Computed values

Calculations on S at the Σ9 (114)[1-10] symmetric tilt grain boundary in fcc Ir (interstitial, 3.19 solute atoms per nm²) with r2SCAN (remark: a lower structure may exist; the solute changed the boundary's structure) yield a shortest S-Ir distance of 2.28 Å, a shortest S-S distance of 2.72 Å, a Bader charge of the S solute of -0.26 e and an expansion normal to the boundary, relative to the clean one of 0.31 Å.